Computed values

Within r²SCAN with half a core hole, an O atom (neighbours Zn at 1.97 Å (which has 4 O), Zn at 2.07 Å (5 O), In at 2.08 Å (5 O), In at 2.29 Å (5 O); 2.93 Å from the defect) at an O vacancy (charge 0; the missing O was bonded to 1 In and 3 Zn; nearest metals Zn at 1.7 Å, Zn at 1.8 Å, In at 2.2 Å, Zn at 2.7 Å and In at 3.0 Å) in amorphous In-Zn-O with In:Zn = 1:2 (remark: such values missed their lab check; a learned potential made the glass; it may ionize in a larger cell; includes a lasting rearrangement of the glass) is found to have a shift of the onset of the O K-edge absorption (relative to the same atom without the defect) of -0.27 eV and a shift of the centroid of the O K-edge absorption (relative to the same atom without the defect) of 0.12 eV.